Calculated properties

Task: estimate the r²SCAN result for the (0001) facet of DyCuSi [P6_3/mmc] (a half layer of Dy termination above CuSi).
Answer: tensile surface stress averaged over directions 0.2 N/m

Task: estimate the r²SCAN result for the (100) surface of Ag5(PO4)Te [P4/nmm] (ending in 2 Ag over O).
Answer: tensile surface stress averaged over directions 0.6 N/m

Q: What does r²SCAN give for the (001) facet of C11b Ti2Pd (a half layer of Pd termination above Ti)?
A: The tensile surface stress averaged over directions is 2.4 N/m.

Q: What does r²SCAN give for the (001) surface of SrIn4 [C2/m] (ending in In over In and Sr)?
A: The tensile surface stress averaged over directions is 1.5 N/m.

Q: What does r²SCAN give for the (011) facet of KLi2BO3 [Pnma] (K termination above Li and O)?
A: The tensile surface stress averaged over directions is -0.1 N/m.

Q: What does r²SCAN give for the (10-11) facet of SnTaS2 [P6_3/mmc] (a half layer of Sn termination above S)?
A: The tensile surface stress averaged over directions is 0.0 N/m.

Q: What does r²SCAN give for the (110) facet of Y2Co2In [Cmmm] (Y termination above Co)?
A: The tensile surface stress averaged over directions is 1.0 N/m.

Task: estimate the r²SCAN result for the (100) surface of V3Al [Pm-3n] (ending in half a plane of V over V2Al).
Answer: tensile surface stress averaged over directions 1.4 N/m

Task: estimate the r²SCAN result for the (001) facet of Hf4NbC4 [I4/m] (Hf4NbC4 termination above Hf4NbC4).
Answer: tensile surface stress averaged over directions 3.3 N/m

Task: estimate the r²SCAN result for the (100) facet of PtCu2Zn [P4/mmm] (a half layer of CuZn termination above PtCu).
Answer: tensile surface stress averaged over directions 1.3 N/m

Q: What does r2SCAN+rVV10 give for the (01-15) surface of AgSn2TeS3 [R-3m] (ending in half a plane of Sn over 2 S)?
A: The tensile surface stress averaged over directions is 0.1 N/m.

Task: estimate the r²SCAN result for the (10-10) facet of AlB2-type chromium diboride [P6/mmm] (a half layer of Cr termination above B).
Answer: tensile surface stress averaged over directions 3.2 N/m